Calculated properties

Task: estimate the r2SCAN+rVV10//rev-vdW-DF2 result for the reaction HCOOH* → COOH* + H* on Ru(0001) precovered with 11.8 O per nm² (1.02 nm² cell) (remark: the same calculation in rev-vdW-DF2 missed its lab check on clean surfaces' barriers).
Answer: reaction barrier measured from the adsorbed reactant 1.08 eV, Ea,rev (from separately adsorbed products) 0.86 eV, Ea,app (from the gas-phase reactant) 0.21 eV and ΔEa,app (covered − clean), with gas-phase reference states 1.17 eV

Task: estimate the r2SCAN+rVV10 result for the reaction Si-N + HBr → Si-Br + H-N of one molecule with one Si-N bond in amorphous Si2N2O network (at one 1.72 Å bond picked for a low transition state, with the attacked Si bonded to 1 O and 3 N, and the leaving N to 3 Si at angles of 87° and 122° to the bond, with the molecule beside it, before it reacts) (remark: a learned potential made the glass).
Answer: Si–N distance (attacked atom to leaving atom) 1.71 Å, internuclear distance r between the attacked silicon and the bromine of the attacking molecule 3.30 Å, d(Br_molecule–H_transferred) 1.43 Å and distance between the leaving-group nitrogen and the transferring hydrogen 3.56 Å

Task: estimate the HSE06 on r2SCAN geometries result for a Ga atom (neighbours O at 1.82, 1.87, 1.89 and 1.90 Å; nearest metal Zn at 2.88 Å; 5.29 Å from the defect) at an O vacancy holding one H (charge 0; as H on metal; the missing O was bonded to 2 Ga and 2 Zn; nearest metals Ga at 1.7 Å, Zn at 2.5 Å, Ga at 2.9 Å, In at 3.3 Å and Zn at 3.5 Å) in underdense amorphous InGaZnO4 of density 5.24 g/cm³ (remark: not checked against measurements; a learned potential made the glass; this method's Ga and In couplings were 30 to 70% too small in two measured radicals; the isotropic part lacks core polarization; this form is never the stable one in HSE06).
Answer: ⁶⁹Ga isotropic HFC constant 46.8 MHz, smallest-magnitude principal component of the ⁶⁹Ga HFC tensor 44.2 MHz, ⁶⁹Ga hyperfine coupling Ayy (intermediate-magnitude principal value) 45.0 MHz and ⁶⁹Ga HFC tensor principal value of greatest magnitude 51.3 MHz

Q: What does r2SCAN-D4//ωB97X-D3(BJ) give for Cl⁺ fragment ion production via e⁻ + InCl(NH3) → In(NH3) + Cl⁺ + 2e⁻ in the gas phase (remark: not checked against measurements)?
A: The thermochemical threshold Eth(0 K) is 17.61 eV.

Task: estimate the r2SCAN+rVV10 result for a hexagonal wurtzite ZnO(0001) slab between the O-terminated (101) surfaces of two RuO2 electrodes shorted together (8 cation planes thick, rutile RuO2 strained to fit the film, abrupt single-domain model) (remark: the same calculation in HSE06 missed its lab check; carriers spilled into the film in r2SCAN+rVV10, so barriers and fields reflect a pinned band edge, not the interface).
Answer: conduction-band offset from the electrode Fermi level (P away from the interface) 0.98 eV, electron barrier height for polarization directed toward the interface -0.33 eV, hole barrier height for polarization directed away from the interface 0.22 eV and p-type Schottky barrier with polarisation pointing towards the interface 1.53 eV

Q: What does r2SCAN+rVV10 give for the reaction ZnEt2 → ZnEt* + Et* (dissociative adsorption) on bare β-Si3N4(0001) (cell area 1.50 nm²) (remark: not checked against measurements)?
A: The energy change on forming the product from the separated reactants is -4.12 eV and the reaction energy (from the separated reactants to the product, at the best site found) is -4.24 eV.

Q: What does PBE0-D3(BJ)/SMD//B3LYP-D4 give for the aqueous oxidation of the Ge-H bond of Ge(SiH3)2F-H (a cluster model of SiGe) by HO2⁻ (3 further explicit waters, etchant at 1 mol/L, multistep oxidation) (remark: this method missed its lab check; ωB97M-V's barriers for Ge and SiGe are far above those from measured etch rates)?
A: The maximum Gibbs energy rise from the reactants or any minimum to a later transition state at 25 °C is 98.9 kJ/mol and the log₁₀(k_TST/s⁻¹) per bond (25 °C, [etchant] = 1 M) is -4.5.

Task: estimate the scalar-relativistic r2SCAN result for a free pair of neutral scandium and zirconium atoms (in the lowest electronic state located).
Answer: highest occupied molecular orbital energy at a separation of 1.2 Å -2.87 eV, highest occupied molecular orbital energy at a separation of 1.3 Å -2.91 eV, highest occupied molecular orbital energy at a separation of 1.4 Å -2.71 eV, highest occupied molecular orbital energy at a separation of 1.5 Å -2.80 eV, highest occupied molecular orbital energy at a separation of 1.6 Å -2.63 eV and highest occupied molecular orbital energy at a separation of 1.8 Å -2.50 eV

Task: estimate the HSE06-D3(BJ)//r2SCAN+rVV10 result for the reaction Al* + F* + H2(g) → AlH* + HF(g) at a top Al atom (originally bonded to 4 F and 2 O) on AlOF in amorphous form (rebuilt surface structure, A_cell = 1.39 nm²) (remark: not checked against measurements; one site of one small amorphous model).
Answer: reaction energy for uptake of the ligand 1.79 eV

Task: estimate the rev-vdW-DF2 result for out-diffusion of sulfur at the Al-terminated (001) surface of θ-CuAl2 (1.4 S atoms/nm², from its most stable site 2.15 to 5 Å deep to that on the surface) (remark: not checked against measurements).
Answer: overall energy barrier without zero-point correction 0.55 eV

Q: What does PBE0-D3(BJ) on r2SCAN+rVV10 geometries give for the reaction Si-N + NH3 → Si-NH2 + H-N of one molecule with one Si-N bond in amorphous SiCN:H dielectric whose H atomic fraction is 21% (represented by Si46N32C26H28) (N bound to 3 Si is displaced from Si with 3 N and 1 C ligands, at a single representative 1.81 Å bond forming Si–N–Si angles of 113° and 121°) (remark: the glass is a bond-switching model; this glass's gap and easiest reactions may be those of defects; the search may have missed a lower form)?
A: The computed HOMO–LUMO gap of the transition-state cell at Γ is 4.28 eV.

Q: What does optB88-vdW//r2SCAN+rVV10 give for the reaction Hf(NMe2)4 → C8H23HfN4* + H* (by C-H scission; Hf(NMe2)4 = tetrakis(dimethylamido)hafnium) at a full inhibitor layer of isopropanol (bound by iPrOH → C3H7O* + ½ H2; 4.0 per nm²), less one molecule per cell, on bare W(110) (1.48 nm² cell) (remark: not checked against measurements)?
A: The ΔE_rxn (separated reactants → adsorbed products) is -0.69 eV.

Q: What does PBE0-D3(BJ) give for gaseous Cu(hfac)(C2H4) (hfac: hexafluoroacetylacetonato)?
A: The permanent electric dipole moment is 3.39 D, the HOMO level is -7.54 eV, the computed ε_LUMO − ε_HOMO is 5.09 eV, the zero-point vibrational energy (ZPVE) is 318.8 kJ/mol, the absolute entropy at 298 K (standard state) is 532 J/(mol K) and the harmonic wavenumber of the strongest infrared band is 1195 cm^-1.

Q: What does r2SCAN+rVV10 give for a single Ir adatom on a pseudomorphic two-layer Ru film on Ir(111) (remark: not checked against measurements; the added element's arrangement is assumed)?
A: The minimum activation energy for surface diffusion by hopping is 0.654 eV.

Q: What does LDA on r2SCAN+rVV10 geometries give for a polar o-phase (Pca21) HfO2 (011) film with 8 layers of metal ions and vacuum on both sides (c-axis polarization, 1 NH3 added to each side of the slab, in-plane cell area 37 Å²) (remark: not checked against measurements; includes the effect of the field from its faces' net charge; it may have no barrier to the lower form; only metastable)?
A: The surface excess energy per unit area relative to the parent crystal and gaseous NH3 at 0 K, averaged over both sides is 1.276 J/m^2 and the energy with respect to the bulk monoclinic (P21/c) phase and isolated NH3 at 0 K is 418.2 meV per cation.

Q: What does RPBE//rev-vdW-DF2 give for the reaction SiOH* → OH* + Si* on Mo/Si-terminated tetragonal MoSi2(110) (remark: the barrier may be too low, as DFT didn't follow the whole path)?
A: The reaction barrier measured from the adsorbed reactant is 0.95 eV.